Simulation summary

| Compound | Space group | Functional | Theoretical band gap once filled with Mg [eV] |
|---|---|---|---|
| rhombohedral CrTi₃Se₆S₂ | R3̄m, no. 166 | r2SCAN+rVV10 | 0.00 |